DFT results

[BLYP] B20 MnSi in P213, (001) surface, 6.7 Å film: DOS near EF (about ±0.2 eV) = 0.580 states/eV per atom, spin polarisation near the Fermi level = -41.35 %, largest local spin magnetic moment μ_spin = 2.836 Bohr magnetons
[DFT-LDA] (11-20) rhombohedral As4FeNi surface in #166, thickness t = 6.1 Å (remark: doubtful): DOS near EF (about ±0.2 eV) = 0.640 states/eV per atom
[DFT-LDA] monoclinic S6Ta2W in #8, isolated sheet, 2 ML: DOS near EF (about ±0.2 eV) = 0.545 states/eV per atom
[DFT (PBEsol)] (0001) hcp Pd surface, thickness t = 11.4 Å: DOS near EF (about ±0.2 eV) = 2.322 states/eV per atom
[rVV10] trigonal Al2Ge2Se5 in #164, isolated sheet, 2 ML: DOS near EF (about ±0.2 eV) = 0.028 states/eV per atom
[PBE+D3(BJ)] hexagonal SSeTa in #186, isolated sheet, 1-layer: DOS near EF (about ±0.2 eV) = 0.795 states/eV per atom
[r2SCAN meta-GGA] Co, film with its surfaces parallel to the (111) planes, thickness t ≈ 8 Å: DOS near EF (about ±0.2 eV) = 0.703 states/eV per atom, spin polarisation near the Fermi level = -64.60 %, largest local spin magnetic moment μ_spin = 1.957 Bohr magnetons
[LDA (VWN)] 2H-S2Ta in #194, isolated sheet, 3 ML: DOS near EF (about ±0.2 eV) = 0.754 states/eV per atom
[DFT (PBE)] AuSn, film with its surfaces parallel to the (10-10) planes, ~12 Å thick, outermost Sn replaced by Ag (remark: doubtful): DOS near EF (about ±0.2 eV) = 0.374 states/eV per atom
[DFT (PBE)] (0 0 1) α-MoSi2 surface in #139, thickness t = 3.9 Å: DOS near EF (about ±0.2 eV) = 1.259 states/eV per atom
[r2SCAN meta-GGA] Sn, (111) film, about 8 Å thick: DOS near EF (about ±0.2 eV) = 0.613 states/eV per atom
[DFT (PBEsol)] TaN in P-62m, (10-10) surface, 10.5 Å film: DOS near EF (about ±0.2 eV) = 0.452 states/eV per atom
[DFT (PBE)] (0 1 0) monoclinic Mg2PdPt surface in #12, thickness t = 4.5 Å: DOS near EF (about ±0.2 eV) = 0.513 states/eV per atom
[DFT (PBE)] (0 0 1) orthorhombic BaSi surface in #63, thickness t = 10.2 Å: DOS near EF (about ±0.2 eV) = 0.682 states/eV per atom
[DFT (PBE)] (10-10) rhombohedral PtRh surface in #166, thickness t = 4.7 Å: DOS near EF (about ±0.2 eV) = 1.969 states/eV per atom
[DFT (PBE)] GeSiW, film with its surfaces parallel to the (110) planes, ~9 Å thick, outermost Ge replaced by Sn: DOS near EF (about ±0.2 eV) = 0.712 states/eV per atom
[DFT (PBEsol)] (0 1 0) orthorhombic Al3CuNi2 surface in #65, thickness t = 12.3 Å: DOS near EF (about ±0.2 eV) = 0.363 states/eV per atom
[DFT (PBEsol)] monoclinic S4SnTa in #10: DOS near EF (about ±0.2 eV) = 0.404 states/eV per atom
[PBE+D3(BJ)] trigonal Ga2NP in #156: DOS near EF (about ±0.2 eV) = 0.079 states/eV per atom
[DFT-LDA] orthorhombic MoS4V in #51, isolated sheet, 1-layer: DOS near EF (about ±0.2 eV) = 0.500 states/eV per atom
[r2SCAN meta-GGA] (11-20) hexagonal ordered Ta0.5Nb0.5C surface in #187, thickness t = 7.4 Å: DOS near EF (about ±0.2 eV) = 0.473 states/eV per atom
[r2SCAN meta-GGA] TiZrNTe2 in R3m, sheet, 2 layers: DOS near EF (about ±0.2 eV) = 0.391 states/eV per atom
[r2SCAN meta-GGA] SZr, film with its surfaces parallel to the (10-10) planes, thickness t ≈ 12 Å: DOS near EF (about ±0.2 eV) = 0.452 states/eV per atom
[DFT (PBE)] GeSiCSn in P3m1: DOS near EF (about ±0.2 eV) = 0.059 states/eV per atom